We ran LAK on r2SCAN geometries on a Zn atom (neighbours O at 1.96, 1.99, 2.01 and 2.03 Å; H at 1.79 Å; nearest metal Ga at 3.06 Å; 1.79 Å from the defect) at interstitial H (charge 0; as H on metal; nearest metals Zn at 1.8 Å, Ga at 2.3 Å, Zn at 2.4 Å, Ga at 2.5 Å and Ga at 3.3 Å) in a-InGaZnO4 (cooling rate 270 K/ps) (remark: a learned potential made the glass; the structure isn't a minimum in HSE06; the isotropic part lacks core polarization; this form is never the stable one in HSE06) and found that its ⁶⁷Zn Fermi contact coupling constant is -13.9 MHz, its principal ⁶⁷Zn HFCC (smallest in magnitude) is 4.2 MHz, its principal value of A(⁶⁷Zn) with the second-largest magnitude is -21.3 MHz and its ⁶⁷Zn hyperfine tensor eigenvalue of greatest magnitude is -24.6 MHz.
When a Zn atom (neighbours O at 1.84, 1.85 and 1.93 Å; nearest metal Zn at 2.78 Å; 4.46 Å from the defect) at an O vacancy (charge +1; the missing O was bonded to 5 Zn; nearest metals Zn at 2.2 Å, Zn at 2.2 Å, Zn at 2.3 Å, Zn at 2.4 Å and Zn at 2.7 Å) in Ga-Zn-O in the amorphous phase (Ga:Zn at. ratio 1:5) is calculated with HSE06 on r2SCAN geometries (remark: not checked against measurements; a learned potential made the glass; it may ionize in a larger cell; the isotropic part lacks core polarization; this form is never the stable one in HSE06), the ⁶⁷Zn Fermi contact coupling constant is 13.2 MHz, the principal ⁶⁷Zn HFCC (smallest in magnitude) is 12.2 MHz, the principal value of A(⁶⁷Zn) with the second-largest magnitude is 12.9 MHz and the ⁶⁷Zn hyperfine tensor eigenvalue of greatest magnitude is 14.4 MHz.